At the r²SCAN+rVV10 level, trigonal potassium indium protactinium chloride KInPaCl₆ (No. 163) shows a magnetisation of 0.039 T.

At the DFT (r2SCAN) level, triclinic intermetallic Co₁₃Ir₂ (No. 2) shows a magnetisation of 1.78 T and a spin polarisation at Fermi level of -60 %.

At the DFT (r2SCAN) level, orthorhombic lanthanum nickel germanide La₃NiGe₂ (No. 62) shows a magnetisation of 0.067 T and a spin polarisation at Fermi level of 51 %.

At the DFT (r2SCAN) level, monoclinic intermetallic NbNi₂Rh₆ (No. 12) shows a magnetisation of 0.19 T and a spin polarisation at Fermi level of -11 %.

At the DFT (r2SCAN) level, rhombohedral scandium magnesium boride ScMgB (No. 166) shows a magnetisation of 0.085 T and a spin polarisation at Fermi level of 3 %.

According to DFT (r2SCAN), tetragonal intermetallic ScFe₄Sn₆ (No. 121) has a magnetisation of 0.48 T and a spin polarisation at Fermi level of 5 %.

At the DFT (r2SCAN) level, monoclinic iron palladium arsenide Fe₃PdAs₈ (No. 10) shows a magnetisation of 0.009 T and a spin polarisation at Fermi level of 47 %.

At the DFT (r2SCAN) level, EuIrAgH6 (F-43m) shows a magnetisation of 0.87 T.

At the DFT (r2SCAN) level, rhombohedral intermetallic SrY₂Ni₉ (No. 166) shows a magnetisation of 0.15 T and a spin polarisation at Fermi level of -33 %.

According to DFT (r2SCAN), SrCa2Ni2 (C2/c) has a magnetisation of 0.052 T and a spin polarisation at Fermi level of -13 %.

According to r²SCAN+U+rVV10, V3OF11 (P21) has a magnetisation of 0.064 T.

At the r²SCAN+U level, orthorhombic LiMnF₄·H₂O (No. 62) shows a magnetisation of 0.53 T.

At the r²SCAN+rVV10 level, C16H14CuO6 (P21/c) shows a magnetisation of 0.035 T.

At the DFT (r2SCAN) level, tetragonal lithium gadolinium scandium fluoride Li₂GdScF₈ (No. 82) shows a magnetisation of 0.60 T.

According to DFT (r2SCAN), Tl4MnPu3O12 (Im-3m) has a magnetisation of 0.42 T.

According to DFT (r2SCAN), Ni5CuIn2 (Pbam) has a magnetisation of 0.079 T and a spin polarisation at Fermi level of -56 %.